Simulation summary

compound; space group; system; method; remark; result
NTa2; P-3m1; free-standing [2-1-10] nanowire (d = 0.58 nm), Ta4N2 per period, 6 atoms in total; r2SCAN meta-GGA; magnetic here, unlike the bulk, perhaps spuriously; density of states at the Fermi level 0.429 states/(eV atom)
C; Fd-3m; substitutional O on the C site at the 30° Shockley partial dislocation, Burgers vector 1/6⟨112⟩, line along ⟨110⟩, glide plane (111), core structure: glide set, with its core atoms paired along the line, one defect per 10.1 Å of line; dielectric-dependent r²SCAN hybrid on r²SCAN geometries; the same calculation in r2SCAN missed its lab check in Si; binding energy to the dislocation (positive if they attract, charge 0) 3.25 eV
3C-GaP; -; gold substituting for gallium (Au_Ga), charge -1, spin 1/2, about Cs symmetry, nucleus: Au with 4 P at 2.40 to 2.42 Å, part of the defect, 2.42 Å from the atom with the most spin; DD-PBE0 on HSE06 geometries; "transition-metal guests' couplings missed their lab check; the orbital term is left out, and may be large"; "isotropic ¹⁹⁷Au hyperfine coupling a -35.5 MHz; axial ¹⁹⁷Au hyperfine coupling b (A∥ = a + 2b) 13.7 MHz"
the reaction H2* → 2 H* on Rh(211) precovered with 2.2 acac per nm²; -; 1.78 nm² cell, acac: acetylacetonate; optB88-vdW//rev-vdW-DF2; the same calculation in rev-vdW-DF2 missed its lab check on clean surfaces' barriers; "reverse activation barrier from the separately adsorbed products 0.62 eV; energy of the transition state relative to the gas-phase reactant -0.10 eV"
aqueous NH3 + Ta(O)(OH)2(OTa(O)(OH)2) reaction that gives Ta(O)(OH)2(NH2) + Ta(O)(OH)3; -; undissociated species, c = 1 mol/L, pure H2O as implicit solvent only; r²SCAN-D4/SMD//B3LYP-D4; checked against only a few measurements; Gibbs energy of reaction at 25 °C 59.9 kJ/mol
pristine In0.5Ga0.5As(110); -; O atom (bonded to Ru) of intact adsorbed RuO4, 0.69 nm⁻² coverage; PBEsol ΔSCF on r²SCAN+rVV10 geometries; "its lab check passed, but had no case like this; the alloy is an ordered stand-in; a bond of the surface opens; less sure, as electrons probably drifted into a level that the hole pulls down"; core-level O 1s binding energy (from the vacuum level of the adsorbate-free surface, calibrated to one measured line) 536.00 eV
bare GaAs(110); -; etch step CHF3(g) → CHF2 (on 1 As) + F (on 1 Ga) (CHF3 breaking its C-F bond), 1.35 nm² cell; r²SCAN+rVV10; -; "change in the cell's outward dipole (at the transition state, from the surface before the step) 0.03 e Å; change in the cell's outward dipole (with the products adsorbed, from the surface before the step) -0.25 e Å"
θ-Al2O3; C2/m; Ca on Al's site next to a vacancy of Al, in the lowest form on its migration path; r2SCAN meta-GGA; "depends on the cell's size; a rival form or path lies close; not checked against measurements"; "lowest principal value of the elastic dipole (positive if it expands the crystal) (charge -4, Fermi level at the valence band top) -3.0 eV; middle principal value of the elastic dipole (positive if it expands the crystal) (charge -4, Fermi level at the valence band top) 18.0 eV; highest principal value of the elastic dipole (positive if it expands the crystal) (charge -4, Fermi level at the valence band top) 35.3 eV"
uncovered (0001) face of ruthenium; -; "C atom (in C7H9; bonded to H and 2 C, and to Ru of the surface; one of 4 alike) of the adsorbed product of the step Ru(EtCp)2 → Ru(EtCp)* + EtCp*, 0.99 nm⁻² coverage"; r²SCAN on r²SCAN+rVV10 geometries; the product may have lower forms; "Bader charge of C (ground state) -0.15 e; Bader charge of C (with the core hole, counting its charge) -1.20 e; adsorbate's gain of Bader electrons with the core hole (which overstates the charge transfer) 0.87; range of the initial-state C 1s shifts over the like atoms (highest less lowest) 0.47 eV"
a-HfO2 with each replaced O exchanged for 2 F, 10.0 per nm², starting from the bare surface; -; recoil ejection of HfF from the surface, HfF (bridging ligands included) given a 18.36 eV kick normal to and out of the surface, 3 Hf-O, 2 Hf-F and 1 F-Hf bonds to the surface, Hf lying 3.39 Å below the top atom, 1.19 nm² lateral cell, 0 K, one MD run, desorbing fragment = kicked atoms with retained ligands, minus any that broke loose; r²SCAN molecular dynamics; "may be off, as the trajectory didn't conserve energy well; a learned potential made the glass"; "kinetic energy of the departing fragment along the normal (at 129.86 fs) 3.00 eV; kinetic energy of the departing fragment along the normal (at 157.31 fs) 3.19 eV; kinetic energy of the departing fragment along the normal (at 187.69 fs) 2.78 eV; kinetic energy of the departing fragment along the normal (at 219.02 fs) 2.16 eV; kinetic energy of the departing fragment along the normal (at 255.69 fs) 1.51 eV; kinetic energy of the departing fragment along the normal (at 296.16 fs) 1.84 eV"
AlN(10-10) surface with one NH2 bonded to each topmost Al atom and one H to each topmost N atom; -; reaction N-H* + SiH2(NEt2)2 → N-SiH2(NEt2)* + HNEt2 (first ligand exchange), 0.93 nm² supercell; r²SCAN+rVV10; not checked against measurements; "adsorption energy before reaction (negative if bound) -0.79 eV; reaction energy (from the separated reactants to the separated products) -0.29 eV; reaction energy (from the separated reactants to the separated products, at the best site found) -0.51 eV; reaction energy (from the separated reactants to the adsorbed products, before desorption) -0.83 eV; desorption energy of the gaseous product 0.54 eV"
Ga2O3 in the amorphous state; -; "Ga atom (neighbours O at 1.80, 1.83, 1.83 and 1.86 Å; nearest metal Ga at 3.00 Å), quenched sample no. 8, free of defects"; LAK ΔSCF on r²SCAN geometries; "not checked against measurements; a learned potential made the glass"; core-level Ga 2p binding-energy shift (relative to its element's mean in the defect-free film) 0.09 eV
amorphous In-Zn oxide (In:Zn = 2:1); -; O atom (bonded to 3 In and 1 Zn at 1.99 to 2.31 Å), defect-free, quenched sample 8; HSE06 on r²SCAN geometries; "such values missed their lab check; a learned potential made the glass; the sign means little, as η is near 1"; quadrupole coupling C_Q of ¹⁷O -2.66 MHz
gaseous Cu(nacnac)(N2); -; name: (N,N'-dimethyl-2,4-pentanediiminato)(dinitrogen)copper; G0W0@ωB97X-D3(BJ)//ωB97X-D3(BJ); not checked against measurements; "binding energy of occupied level 19 (counted from the highest, with levels of like energy grouped) 15.9 eV; binding energy of occupied level 20 (counted from the highest, with levels of like energy grouped) 16.2 eV; binding energy of occupied level 21 (counted from the highest, with levels of like energy grouped) 16.7 eV; binding energy of occupied level 22 (counted from the highest, with levels of like energy grouped) 16.8 eV; binding energy of occupied level 23 (counted from the highest, with levels of like energy grouped) 18.0 eV; binding energy of occupied level 24 (counted from the highest, with levels of like energy grouped) 20.0 eV"
LiNbO3-type LiO3Ta; -; copper interstitial (Cu_i); DD-RSH-CAM; this charge state isn't settled; "distance from the Cu atom to its nearest neighbour, O (charge +5) 1.95 Å; distance from the Cu atom to its nearest neighbour, O (charge +3) 1.97 Å; distance from the Cu atom to its nearest neighbour, O (charge +2) 1.98 Å; distance from the Cu atom to its nearest neighbour, O (charge +1) 2.03 Å; distance from the Cu atom to its nearest neighbour, O (charge 0) 2.03 Å"
SiH3CH3(ads) → SiH2CH3(ads) + H(ads) on iPr-dad-precovered (0.6 nm⁻²) Ni/Si-terminated NiSi(111); -; 1.54 nm² cell, iPr-dad: 1,4-diisopropyl-1,4-diazabutadiene; harmonic transition-state theory on rev-vdW-DF2; "this method missed its lab check on clean surfaces' barriers; an adsorbed state may be short-lived; the saddle is mainly another motion than the bond's breaking"; "log10 of the forward rate constant in s⁻¹ (200 °C) 9.1; log10 of the forward rate constant in s⁻¹ (300 °C) 9.5; log10 of the forward rate constant in s⁻¹ (400 °C) 9.8"
amorphous In-Ga-Zn oxide (In:Ga:Zn = 1:1:4); -; "O atom (bonded to 1 In, 1 Ga and 2 Zn; 3.43 Å from the defect) at an O vacancy (charge +2; the missing O was bonded to 4 Zn; nearest metals Zn at 1.9 Å, Zn at 2.0 Å, Zn at 2.2 Å, Zn at 2.5 Å and Zn at 3.4 Å)"; r2SCAN meta-GGA; "not checked against measurements; a learned potential made the glass; includes a lasting rearrangement of the glass; without the cell's charged background, about 0.2 eV higher per unit of positive charge; with the core hole its sign may differ"; "initial-state O 1s binding-energy shift (relative to its element's mean in the defect-free film) 0.28 eV; initial-state O 1s binding-energy shift (relative to the same atom without the defect) 0.01 eV"
amorphous In-Zn-O with In:Zn = 1:1; -; "Zn atom (bonded to 4 O; 3.68 Å from the defect) at an O vacancy (charge 0; the missing O was bonded to 1 In and 2 Zn; nearest metals Zn at 1.4 Å, Zn at 1.7 Å, In at 1.9 Å, Zn at 3.4 Å and Zn at 3.5 Å)"; LAK on r²SCAN geometries; "such values missed their lab check; a learned potential made the glass; the sign means little, as η is near 1"; quadrupole coupling C_Q of ⁶⁷Zn 21.8 MHz
oxygen vacancy near the a-HfO2/a-Al2O3 interface; -; 3-coordinated site (all Al) in amorphous Al2O3, 4.1 Å away from interface 1; HSE06 hybrid DFT; "one site in one model; a nearby site is lower; a lower state of another sort isn't counted; a lower structure may be missing; this method missed its lab check; includes rebonding"; mass-weighted displacement ΔQ between the charge states (+2/0) 19.9 amu^½ Å
interstitial H in amorphous In-Si oxide (In:Si = 14:1); -; Fermi level at the conduction band minimum, against ½H2; HSE06 hybrid DFT; "a learned potential made the glass; the activation energy is too high, to judge by measurements on In-Ga-Zn oxides"; standard deviation over samples of the lowest formation energy plus long-range migration barrier (charge +1) 0.06 eV
GaSb (F-43m) with Si replacing 3.12% of the Sb atoms (5.5×10²⁰ cm⁻³); -; non-SOC calculation, ordered array of charge-neutral dopants, undoped r2SCAN+rVV10 cell parameters; LAK on r²SCAN geometries; the same calculation in HSE06 missed its lab check; calculated change in the band gap on doping (between the host-like band edges) -0.006 eV
amorphous SiO2 network averaging 1/6 OH group per Si atom (model stoichiometry Si36O75H6); -; reaction Si-OH + CH3OH → Si-OCH3 + H2O of one molecule with one Si-OH bond, for cleavage of one typical Si–O bond of length 1.61 Å, Si center bound to 4 O, departing O bound to 1 H and 1 Si, Si–O–H angle 123°; r²SCAN+rVV10; "this method missed its lab check on reaction energies; the glass is a bond-switching model"; reaction energy (from the free gas and the empty glass, with the by-product removed to the gas, negative if favourable) 0.05 eV
AsNb; I41md; substrate-free layer, 1.13 nm thick, parallel to the (112) plane, 10 atomic layers thick, different top and bottom surfaces, ordered adsorption of F (3.2 atoms/nm²) on the Nb-terminated top only, conduction along [1-10] at 300 K; r2SCAN meta-GGA; "not checked against measurements; magnetic here, unlike the bulk, perhaps spuriously; functionals differ widely on its moments; very sensitive to the Fermi level"; "ballistic conductance per width 0.943 G₀/nm; ballistic conductance per cross-sectional area 0.0645 ×10¹⁵ S/m²; ratio to the bulk's ballistic conductance per area 1.15; ratio to the bulk's conductivity (at the same constant relaxation time) 0.500; share of the ballistic conductance in the majority spin channel 90 %; ratio to the clean film's ballistic conductance (along the same crystal direction) 1.33"
amorphous In-Ga-Zn oxide (In:Ga:Zn = 1:3:2); -; "Zn atom (bonded to 4 O; 3.98 Å from the defect) at an O vacancy with one H 2.1 Å away (charge -1; as H on metal; the missing O was bonded to 1 In, 1 Ga and 1 Zn; the metals nearest to the vacant site are Zn at 1.5 Å, Ga at 1.6 Å, In at 2.4 Å, Ga at 3.1 Å and Zn at 3.3 Å)"; r2SCAN meta-GGA; "such values missed their lab check; a learned potential made the glass; the structure isn't a minimum in HSE06; metals trap two of the electrons, and in HSE06 such forms are almost never as stable as charge +1"; "quadrupole coupling C_Q of ⁶⁷Zn 13.0 MHz; field-gradient asymmetry η 0.76"
α-cristobalite SiO2(101) at a hydroxyl coverage of 4.9 nm⁻² (one OH per silanol Si); -; "reaction Zn-O-H* + Zr(NMe2)4 → Zn-O-Zr(NMe2)3* + HNMe2 (next cycle's ligand exchange; following O-H* + ZnMe2 → O-ZnMe* + CH4 and then O-ZnMe* + H2O → O-Zn(OH)* + CH4; the grafted Zn is bonded to one O and one OH of the surface), 1.63 nm² supercell"; r²SCAN+rVV10; not checked against measurements; "adsorption energy before reaction (negative if bound) -1.99 eV; reaction energy (from the separated reactants to the separated products) -1.58 eV; reaction energy (from the separated reactants to the adsorbed products, before desorption) -2.89 eV; desorption energy of the gaseous product 1.32 eV"
rutile GeO2; P42/mnm; Hg on Ge's site, net spin 0 μB at charge +2 and 1 μB at charge +1; DD-r²SCAN; -; "mass-weighted displacement ΔQ between the charge states (+2/+1) 1.14 amu^½ Å; largest displacement of an atom between the charge states (+2/+1) 0.12 Å"
clean Re(0001) single-crystal surface; -; ordered monolayer of the carboxylic acid C7H6O2 (R-COOH → RCOO* + ½ H2, R = phenyl), molecular coverage 4.36 nm⁻², 2 per periodic cell; rev-vdW-DF2; "this kind of calculation missed its lab check; such tilts were far too large; a ring has leant over, and binds through its carbons"; mean tilt of the tails from the surface normal 40.5 degrees
monoclinic ZrO2; P21/c; Ga on Zr's site next to Ge on Zr's site, charge 0, spin 1/2, about C1 symmetry, nucleus: O with 1 Ge at 1.88 Å and 1 Zr at 2.37 Å, with the most spin; HSE06 hybrid DFT; a lower, rearranged state exists; net p spin on the atom (in its PAW sphere) 0.507 electrons
wurtzite ZnO with Na on 4.17% of the cation sites and In on 4.17% of the cation sites; -; stress-free, one quasi-random Zn44Na2In2O48 cell, uniform polarization reversal through the layered hexagonal structure; r²SCAN+rVV10; "this method missed its lab check; real films switch at far lower fields"; "intrinsic coercive field from the path's steepest slope (forward) 14.1 MV/cm; intrinsic coercive field from the path's steepest slope (backward) 13.7 MV/cm"
interstitial O near the interface of SiO2 on the polar faces of 4H-SiC (model 3); -; 0.7 Å into the amorphous SiO2 from interface 1, the Si face, (0001), of 4H-SiC against SiO2, bonded to 1 C + 1 Si at charge +2, bonded to 2 Si at charge -2; HSE06 hybrid DFT; "one site in one model; a metastable level; this method missed its lab check"; "transition level above valence band of 4H-SiC (+2/+1) 0.62 eV; transition level below conduction band of 4H-SiC (+2/+1) 2.52 eV; transition level above valence band of amorphous SiO2 (+2/+1) 3.16 eV; transition level below conduction band of amorphous SiO2 (+2/+1) 4.31 eV; transition level above valence band of 4H-SiC (+1/0) 0.28 eV; transition level below conduction band of 4H-SiC (+1/0) 2.85 eV"
(2×1)-reconstructed Si(100) surface with each dimer atom capped by a single H; -; "band of the antisymmetric C-H stretch of CH3 bonded to C (the higher in wavenumber of 2 such; 4 modes per cell) at the reacting site after the step Si-H* + Ir(acac)3 → Si-Ir(acac)2* + Hacac, cell area 1.2 nm²"; rev-vdW-DF2; "not checked against measurements; the product may have lower forms"; infrared intensity (per cell, field normal to the surface) 2.7 km/mol
a (110) superlattice of perovskite BaTiO3 and BaZrO3; -; 2 and 2 cation planes in turn, stress-free; r²SCAN+rVV10; not checked against measurements; energy relative to 0.5 perovskite BaTiO3 + 0.5 perovskite BaZrO3 21.2 meV per formula unit